## hydrogen-terminated silicon (110) with one Si-H bond per top-layer atom, etch step (*Si)(*SiH)2SiF + HF(g) → (*SiH)2SiF2 + *SiH (HF breaking the Si-Si back bond), 1.25 nm² cell
transition-state theory on r2SCAN+rVV10 results
remark: this method missed its lab check on barriers
log₁₀ of the barrier-crossing rate (s⁻¹ per free site) from the gas phase at 25 °C and 1 Torr: -20.9
log₁₀ of the barrier-crossing rate (s⁻¹ per free site) from the gas phase at 250 °C and 1 Torr: -10.5
log₁₀ of the barrier-crossing rate (s⁻¹ per free site) from the gas phase at 600 °C and 1 Torr: -4.9
log10 of the rate constant in s⁻¹ for passage from the adsorbed state through the TS at 25 °C: -16.3
log10 of the rate constant in s⁻¹ for passage from the adsorbed state through the TS at 250 °C: -4.1
log10 of the rate constant in s⁻¹ for passage from the adsorbed state through the TS at 600 °C: 2.3